Zn2GaScIn2O8 (Pm, no. 6) by r2SCAN (remark: doubtful: it includes the strain energy of another functional's geometry) => formation energy referenced to the R3m phases of InGaZnO4 and InScZnO4 0.757 meV/atom